{"compound": "ZrSnS4", "space_group": "Pmc21", "method": "LAK", "electron effective mass m* [m₀]": 0.51}
{"compound": "SnO₂", "space_group": "P3̄m1", "system": "freestanding sheet, 2 layers thick", "method": "rev-vdW-DF2", "electron affinity χ [eV]": 6.3, "experiment": "SnO2 (P42/mnm): electron affinity 4.8 eV"}
{"compound": "ZrTaSn2Se8", "space_group": "P2/m", "system": "neutral Zr interstitial, 36-atom cell, from the pure elements", "method": "r2SCAN+D3(BJ)", "energy of formation [eV]": -2.6}
{"compound": "CuMnBiSe₃ (100) surface", "space_group": "P2₁/m", "system": "15.1 Å thick layer", "method": "HSE", "remark": "not the ground state", "electron affinity χ [eV]": 4.1}
{"compound": "NpTe (110) surface", "space_group": "Fm3̄m", "system": "8.6 Å thick layer", "method": "HSE12s", "remark": "doubtful: this k-mesh is coarse for a metal", "work function Φ [eV]": 3.2}
{"compound": "Pu₂Ni₂Sn (100) surface", "space_group": "P4/mbm", "system": "7.0 Å thick layer", "method": "HSE", "remark": "not the ground state", "work function Φ [eV]": 3.0}
{"compound": "Ba₃In₂As₄ (110) surface", "space_group": "C2/m", "system": "12.5 Å thick layer", "method": "r2SCAN+SOC", "electron affinity χ [eV]": 2.8}
{"compound": "Ga₅Al₃N₇P", "space_group": "Cm", "system": "Mn at the Al position (MnAl) (site 2 of 3), 1 out of 6", "method": "r2SCAN+rVV10", "remark": "doubtful: the moment doesn't fit the electron count, so bands are partly filled on this k-mesh", "net spin magnetic moment per cell [Bohr magnetons]": 4.4, "maximum local spin moment [Bohr magnetons]": 3.972}
{"compound": "V₇Pd", "space_group": "I4/mmm", "system": "neutral vanadium vacancy (Vac_V) (next to 2 Pd and 12 V), 32-atom cell, V-rich growth conditions", "method": "r²SCAN", "energy of formation [eV]": 2.9}
{"compound": "Hf₂Ga₂Al (100) surface", "space_group": "Fdd2", "system": "4.7 Å thick layer", "method": "BLYP", "DOS within ~0.2 eV of EF [states/eV per atom]": 0.784}
{"compound": "LaScNiS₃ (010) surface", "space_group": "P2₁/m", "system": "7.5 Å thick layer", "method": "r²SCAN", "mean nearest-neighbour (NN) spacing [Å]": 2.390, "distance between the top and bottom atomic planes of the slab [Å]": 6.590, "minimum nearest-neighbour distance [Å]": 2.198}
{"compound": "ZrPtSe₂Te₂", "space_group": "Cm", "system": "freestanding sheet, number of layers: 1", "method": "HSEsol", "remark": "doubtful", "ionisation energy [eV]": 5.3}
{"compound": "TiV₂C₂", "system": "film, in (112̄0) orientation,, approximately 7 Å thick, indexed in the ordered unit cell, with Mo on the outermost Ti sites", "method": "GGA-PBEsol", "DOS within ~0.2 eV of EF [states/eV per atom]": 0.713, "spin polarization ratio near the Fermi energy [%]": 7.69, "maximum local spin moment [Bohr magnetons]": 0.291}
{"compound": "ZnAlNO (100) surface", "space_group": "Pca2₁", "system": "11.0 Å thick layer", "method": "HSEsol", "ionisation energy [eV]": 6.3}
{"compound": "Ti₂IrSi₂", "space_group": "P4/mbm", "method": "HSE", "remark": "doubtful: it includes the strain energy of another functional's geometry", "E_form [eV atom⁻¹]": -1.0}
{"compound": "Y₄AsSe₃", "space_group": "Pm3̄m", "system": "neutral As interstitial (Asᵢ), supercell size: 32 atoms, reference: pure elements", "method": "HSE", "remark": "doubtful: it includes the strain energy of another functional's geometry", "energy of formation [eV]": 2.3}
{"compound": "Rh3Ni4", "system": "(001) film, about 12 Å thick ({100} on the underlying cubic axes)", "method": "r²SCAN", "calculated band-gap energy [eV]": 0.0}
{"compound": "ErPd₂Si₂ (100) surface", "space_group": "I4/mmm", "system": "8.2 Å thick layer", "method": "GGA-PBEsol", "net magnetic moment μ [Bohr magnetons per atom]": 0.5}
{"compound": "GaAl₃N₂Sb₂", "space_group": "Cmm2", "system": "S at the Sb position (SSb), 1 out of 8", "method": "r2SCAN+SOC", "remark": "doubtful: it includes the strain energy of another functional's geometry", "energy of substitution [eV]": -1.4}
{"compound": "V₂NbTa₂C₅", "space_group": "R3̄m", "system": "N at the C position (N_C) (next to 3 Nb and 3 V), 1 out of 20", "method": "HSE", "remark": "doubtful: the cells may differ in a second way, such as a distortion that only some of them made, so their differences needn't come from the stated change", "DOS within ~0.4 eV of EF [states/eV per atom]": 0.259}
{"compound": "ScAg₈", "space_group": "I4/mmm", "system": "neutral Ag vacancy (VAg) (next to 11 Ag and 1 Sc), 27-atom simulation cell", "method": "r²SCAN", "DOS within ~0.4 eV of EF [states/eV per atom]": 0.462}
{"compound": "Ba₃FeSb₂O₆", "space_group": "P3̄m1", "method": "GGA-PBEsol", "remark": "not the ground state; without LO-TO splitting", "highest phonon wavenumber at q = 0 (without LO–TO splitting) [cm⁻¹]": 512}
{"compound": "Ba₂PdSe (112̄0) surface", "space_group": "R3̄m", "system": "4.6 Å thick layer", "method": "GGA-PBEsol", "ionisation energy [eV]": 3.4}
{"compound": "In₃NAsSb (010) surface", "space_group": "Cm", "system": "6.1 Å thick layer", "method": "DFT-LDA", "ionisation energy [eV]": 5.0}